First-principles data

r2SCAN+rVV10, from the optical spectrum predicts that Cl2 H1 K4 (space group #166) has a Drude plasma energy ħω_p of 1.87 eV.